DFT results

[r²SCAN] PrSF (P4/nmm): electron effective mass in the ab plane = 0.31 m0, effective mass of electrons along the crystallographic c axis = 0.93 m0
[r²SCAN] BaLi₂S₂ (I4/mmm): electron effective mass in the ab plane = 0.40 m0, effective mass of electrons along the crystallographic c axis = 31 m0
[r²SCAN] Y3RuIn5 (P-62m): average interband ε₂ between 800 and 2500 nm = 26
[r²SCAN] Cr₄MnV₃ (P4/mmm): imaginary part of the interband dielectric function at 0.5 eV = 56, imaginary part of the interband dielectric function at 0.75 eV = 33, imaginary part of the interband dielectric function at 1 eV = 26, imaginary part of the interband dielectric function at 1.25 eV = 18, imaginary part of the interband dielectric function at 1.5 eV = 16, imaginary part of the interband dielectric function at 2 eV = 26
[HSE06] BaCaNb4O12 (P4/mmm): computed Eg (with SOC) = 2.75 eV
[HSE06] Cl₆RuTlZn (P312): maximum magnitude of the atomic-sphere moment μ(Ru) = 0.74 μB
[r²SCAN] Mg8Au2Ge (Immm): intraband plasma frequency = 4.78 eV, rms electron group velocity at EF = 7.68 ×10⁵ m/s, electrical resistivity times electron MFP = 18.0 ×10⁻¹⁶ Ω m², minimum unscreened plasma frequency = 4.42 eV, largest principal plasma frequency = 5.30 eV, figure of merit ρλ along the optimal transport axis = 15.0 ×10⁻¹⁶ Ω m²
[r²SCAN] AgAu4 (I4/m): Ag 4d partial density of states at the Fermi level per eV per Ag atom = 0.053, Au 5d partial density of states at the Fermi level per eV per Au atom = 0.078
[r²SCAN+rVV10] C₁₂H₈CdN₈ (C2/c): Vzz at the Cd nucleus = 4.26 ×10²¹ V/m², EFG asymmetry parameter η at the Cd site = 0.83
[r²SCAN] Ag₂Ca₃Sn (P3̄m1): imaginary part of the interband dielectric function at 3 eV = 9.3, imaginary part of the interband dielectric function at 5 eV = 4.5
[HSE06] Li₄NbNiO₆ (C2): computed VBM–CBM gap = 2.2 eV
[r²SCAN] MgRhIn4 (I4/mcm): intraband plasma frequency = 4.31 eV, rms electron group velocity at EF = 6.01 ×10⁵ m/s, electrical resistivity times electron MFP = 17.0 ×10⁻¹⁶ Ω m², minimum unscreened plasma frequency = 4.10 eV, largest principal plasma frequency = 4.70 eV, figure of merit ρλ along the optimal transport axis = 14.8 ×10⁻¹⁶ Ω m²
[r²SCAN] Pa₂CHTe₂ (Ibam): Pa–C nearest-neighbor distance = 2.31 Å, Pa–H nearest-neighbor distance = 2.48 Å, Pa–Te nearest-neighbor distance = 3.16 Å
[r²SCAN+rVV10] AuInSe₂ (P1̄): 45 component of the elastic stiffness tensor in Voigt notation = 1.1 GPa, 46 component of the elastic stiffness tensor in Voigt notation = -3.5 GPa, 56 component of the elastic stiffness tensor in Voigt notation = -0.2 GPa
[r²SCAN+rVV10] Au₂BiSbSr (P2₁/m): unscreened Drude plasma energy = 3.93 eV, minimum unscreened plasma energy over polarizations = 1.89 eV, lowest plasmon energy = 11.72 eV, solar-weighted absorptance of an optically thick sample = 48 %, luminous transmittance T_lum for a 10 nm thin film = 25 %, bandwidth of hyperbolic dispersion = 0.00 eV
[r²SCAN] Cu₄MgSb₂ (P4₂/mnm): imaginary part of the interband dielectric function at 0.5 eV = 32, imaginary part of the interband dielectric function at 0.75 eV = 19, imaginary part of the interband dielectric function at 1 eV = 18, imaginary part of the interband dielectric function at 1.25 eV = 21, imaginary part of the interband dielectric function at 1.5 eV = 33, imaginary part of the interband dielectric function at 2 eV = 27